Simulation summary

[SG4] Cs2CuBrCl6(100) surface (I4/mmm), 11.2 Å slab: E_vac − E_VBM = 6.4 eV
[LDA] InGa3AsSb3 (R3m), (11-20) surface, 8.6 Å film: E_vac − E_VBM = 4.8 eV
[PBEsol] InGaNAs(010) surface (Cm), 3.7 Å slab: E_vac − E_VBM = 5.3 eV
[HSE06] Ca2MnI6 (R-3), 2D sheet, 1 ML: E_vac − E_VBM = 7.0 eV
[r²SCAN] Ca6S5(010) surface (C2/m), 6.0 Å slab: E_vac − E_VBM = 3.5 eV
[TASK] Fr2AsOF5(100) surface (I4mm), 12.7 Å slab: E_vac − E_VBM = 5.8 eV
[LDA] ordered In0.6Ga0.4P0.2As0.8(010) surface (Cm), 8.3 Å slab: E_vac − E_VBM = 5.2 eV
[LDA] Ca3VN3 (Cmcm), (001) surface, 12.5 Å film: E_vac − E_VBM = 2.3 eV
[SCAN+rVV10] Mo4S5Se2Te (Pm), sheet, 2 layers (remark: doubtful): E_vac − E_VBM = 4.9 eV
[r²SCAN+D4] BeCu2I4 (I-42m), (101) surface, 5.3 Å film: E_vac − E_VBM = 5.4 eV
[HSE06] Rb2TeBr4I2(101) surface (I4/m), 19.1 Å slab: E_vac − E_VBM = 6.3 eV
[TPSS] Pb3SSe2 (P21/m), (010) surface, 4.3 Å film: E_vac − E_VBM = 4.8 eV
[HSE06+D3(BJ)] ZrTi2Se6 (C2/m), sheet, 2 layers: E_vac − E_VBM = 5.6 eV
[PBEsol+D3(BJ)] SnTeS4 (P2/m), 2D sheet, N = 2 layers: E_vac − E_VBM = 5.9 eV
[rVV10] Sn4PtS3Se7 (Cm), 2D sheet, 1 ML (remark: doubtful): E_vac − E_VBM = 6.1 eV
[HSE06] TlMnVCl6(11-20) surface (P312), 9.5 Å slab: E_vac − E_VBM = 7.3 eV
[MS-B86bl] ordered Mg0.5Cd0.5Te(010) surface (C2/m), 4.2 Å slab: E_vac − E_VBM = 4.9 eV
[HSE06+D3(BJ)] W4SnS10 (Cm), 2D sheet, 1 ML: E_vac − E_VBM = 5.8 eV
[PBEsol] Fr4HfTe4(110) surface (I-42m), 21.9 Å slab: E_vac − E_VBM = 4.0 eV
[HSE06] GaAl4N2P3(100) surface (I-4m2), 5.4 Å slab: E_vac − E_VBM = 4.6 eV
[PBEsol] CsCaSbBr6(11-20) surface (P312), 3.7 Å slab: E_vac − E_VBM = 6.4 eV
[r²SCAN] ordered In0.2Ga0.8P(11-20) surface (R3m), 7.8 Å slab: E_vac − E_VBM = 5.6 eV
[HSE03] BaCaSn(001) surface (Pnma), 14.3 Å slab: E_vac − E_VBM = 2.5 eV
[PBEsol] AgBi2S3F(010) surface (P21/m), 9.8 Å slab: E_vac − E_VBM = 4.8 eV
[PBEsol] CaAl2Si2-type BaMg2As2(11-20) surface (P-3m1), 13.4 Å slab: E_vac − E_VBM = 4.1 eV
[LDA] AlBN2(010) surface (Pc), 11.3 Å slab: E_vac − E_VBM = 5.3 eV
[r²SCAN] MoZnInF6(11-20) surface (P312), 8.2 Å slab: E_vac − E_VBM = 5.2 eV
[mBEEF] CdGeTeO6(11-20) surface (P312), 7.6 Å slab: E_vac − E_VBM = 7.6 eV
[vdW-DF3-opt1] MgZn2Se3(100) surface (I-4m2), 10.1 Å slab: E_vac − E_VBM = 6.0 eV
[PBEsol] AlSb(100) surface (P42/mnm), 11.2 Å slab: E_vac − E_VBM = 5.0 eV [lab value: AlSb (F-43m): ionisation energy = 5.2 eV]
[r²SCAN] CsBr2(110) surface (I4/mmm), 10.3 Å slab: E_vac − E_VBM = 5.8 eV
[HSEsol] IrF3(10-10) surface (R-3c), 5.7 Å slab: E_vac − E_VBM = 7.1 eV